First-principles data

compound, method, Stark shift of the gap [meV]
H|Ge1Si1|F with 6×10¹² holes per cm², "Quantum ESPRESSO (PBE, charged gate)", 16